MoP (space group P-6m2), Mn on Mo's site | PBEsol on r2SCAN geometries (remark: not checked against measurements) | Mn impurity formation energy, referenced to bulk Mn and bulk Mo: 0.96 eV
the reaction CH3CCH3* → CH3CCH2* + H* on Al/Cu-terminated θ-CuAl2(101) | RPBE//rev-vdW-DF2 | activation energy (Ea) relative to the adsorbed reactant state: 1.04 eV
hydroxylated α-cristobalite SiO2(101) (single silanols, 4.9 OH/nm²), band of the O-H stretch of OH bonded to Hf (the 2nd highest in wavenumber of 3 such; one mode per cell) at the reacting site before the step Hf-O-H* + InMe3 → Hf-O-InMe2* + CH4 (earlier: HfCl4 binds at O-H and loses Cl as HCl, then H2O replaces the grafted group's Cl with OH, releasing HCl (three times)), cell covering 1.6 square nanometres | rev-vdW-DF2 (remark: such values missed their lab check in r2SCAN+rVV10) | wave number (harmonic): 3728 cm^-1
dinickel silicide (space group Pnma, No. 62), Be at the Ni position, lowest-energy inequivalent site | PBEsol on r2SCAN geometries (remark: not checked against measurements) | Be impurity formation energy, referenced to bulk Be and bulk Ni: 0.78 eV
monoclinic gallium(III) oxide, defect pair of Fe at the Ga position and Zn at the Ga position, global-minimum configuration found for each charge state | HSE (remark: the supercell may bias an open shell's anisotropy; not checked against measurements) | minimum principal component of the elastic dipole tensor for q = 0 (positive = expansive): -0.9 eV | intermediate eigenvalue of the elastic dipole tensor in charge state 0 (positive for lattice expansion): 1.8 eV | largest principal value of the elastic dipole tensor in charge state 0 (positive for lattice expansion): 4.3 eV
wurtzite AlN (space group P63mc), Ru on Al's site, charge -1, spin 1, about C3v symmetry, nucleus: Al with 4 N at 1.86 to 1.93 Å, 3.21 Å from the atom with the most spin, mean of 3 alike | DD-PBE0 on HSE06 geometries (remark: the ground state is unsure) | ²⁷Al CQ: 4.71 MHz | Voronoi spin population of the atom: 0.003 electrons
gaseous RhBr2, name: rhodium dibromide | binary-encounter-Bethe (BEB) theory on G0W0 levels//ωB97X-D3(BJ) (remark: not checked against measurements) | total electron ionization (EI) cross-section maximum: 14.2 Å² | electron energy at the peak of the ionisation cross section: 66 eV
alpha-aluminum oxide (space group R-3c, No. 167), defect pair of Hf at the Al position and Mg at the Al position, global-minimum configuration found for each charge state | HSE (remark: not checked against measurements) | change in defect formation energy at -1.5% volumetric strain under hydrostatic deformation, charge state 0: 346 meV | change in defect formation energy at +1.5% volumetric strain under hydrostatic deformation, charge state 0: -338 meV | formation enthalpy change of the defect in charge state 0 with -2% equibiaxial strain in the (001) plane: 770 meV | formation enthalpy change of the defect in charge state 0 with +2% equibiaxial strain in the (001) plane: -744 meV | ΔE_form (-1% strain, uniaxial stress ∥ [100], q = 0, most stable orientation): 124 meV | ΔE_form (+1% strain, uniaxial stress ∥ [100], q = 0, most stable orientation): -142 meV
HfO2(-111) (monoclinic, hydroxylated, terminal OH 2.3/nm², bridging OH 2.3/nm²), band of the O-H stretch of OH bonded to Hf (one mode per cell) at the reacting site before the step O-H* + Si(nPr)Cl3 → O-Si(nPr)Cl2* + HCl, cell covering 1.3 square nanometres | r2SCAN+rVV10 (remark: not checked against measurements) | integrated IR absorption intensity per cell, polarised along the surface normal: 13 km/mol
a-InGaZnO (In:Ga:Zn = 5:1:3), random O atom, non-defective | r2SCAN with half a core hole (remark: such values missed their lab check; a learned potential made the glass) | ⟨E_onset⟩ of O K-edge XAS over the 5 sites bound to 2 In and 1 Zn (σ = 0.25 Mb, 1 eV smearing, energy scale set by the measured ZnO peak): 531.15 eV | ⟨E_onset⟩ of O K-edge XAS over the 10 sites bound to 2 In and 2 Zn (σ = 0.25 Mb, 1 eV smearing, energy scale set by the measured ZnO peak): 531.56 eV | ⟨E_onset⟩ of O K-edge XAS over the 8 sites bound to 3 In and 1 Zn (σ = 0.25 Mb, 1 eV smearing, energy scale set by the measured ZnO peak): 531.46 eV | mean O K-edge NEXAFS onset of the 3 sites having 1 In, 1 Ga and 2 Zn as bonded neighbours (threshold of 0.25 Mb, spectra broadened by 1 eV and calibrated to the experimental peak of ZnO): 532.01 eV | ⟨E_onset⟩ of O K-edge XAS over the 3 sites bound to 1 In and 3 Zn (σ = 0.25 Mb, 1 eV smearing, energy scale set by the measured ZnO peak): 531.76 eV
decomposition of surface-bound Ta(CH3)3Cl2 to surface-bound Ta(CH3)3Cl and Cl on Al-terminated Al3Ta(110) bearing an Cl precoverage of 7.2 per nm², 1.4 nm² of surface per periodic cell | RPBE//rev-vdW-DF2 (remark: the surface itself rearranges; the layer rearranges into a lower form than its reference; the layer has a lower arrangement that the search missed; the barrier may be far too high, as the path may not begin at the reactant's lowest pose; counts from the reactant's rearranged layer; may include a further rebuilding of the surface; only an estimate, as no saddle converged; the reactant is unbound in this method, so this means little) | activation energy (Ea) relative to the adsorbed reactant state: 1.43 eV
In at the Σ3 (110) twist grain boundary in bcc Mo, most stable site, one solute atom per 0.84 nm² | r²SCAN | smallest In-Mo spacing around the In solute: 2.74 Å | Bader charge of the In solute: -0.10 e | Voronoi polyhedral volume of the In solute atom: 16.8 Å3
hydrogen interstitial (H_i) in a-In-Ga-Zn-O with In:Ga:Zn = 3:1:1, 168-atom supercell, sample 8 | HSE06 (relaxed in HSE06) + transition-state theory with r2SCAN prefactors (remark: a learned potential made the glass; the activation energy is too high, to judge by measurements) | base-10 logarithm of the defect diffusivity in cm²/s at 100 °C in the +1 charge state: -19.7 | base-10 logarithm of the defect diffusivity in cm²/s at 200 °C in the +1 charge state: -15.6
[Sn(H2PO4)2(H2O)] in aqueous solution, distorted trigonal pyramidal, singlet, ligand bound by 2 phosphoryl O, protonated at phosphoryl O ×4; ligand, in any protonation state: phosphate | ωB97M-V/SMD//B3LYP-D4 with no outer waters | intrinsic atomic orbital (IAO) charge of the Sn atom: 1.24 e | mean intrinsic atomic orbital (IAO) charge per H2PO4 ligand: -0.68 e | IAO-derived charge of the aquo ligand: 0.11 e | net atomic charge of the most positive H from IAO population analysis: 0.444 e
aqueous conversion of [TiCl5(H2O)]²⁻ (octahedral, doublet) to [TiCl5]²⁻ (trigonal bipyramidal, doublet), equation balanced using liquid H2O | PBE0-D3(BJ)/SMD//B3LYP-D4 with no outer waters (remark: not checked against measurements) | ΔG° at 25 °C: 6.4 kJ/mol
rhodium aluminide (space group Pm-3m, No. 221), Ni diffusion via vacancies, substitutional on the Rh site, paired with V_Rh | RPBE on r2SCAN geometries (remark: not checked against measurements) | solute–vacancy binding enthalpy at 0 K (positive when the pair is bound): 0.11 eV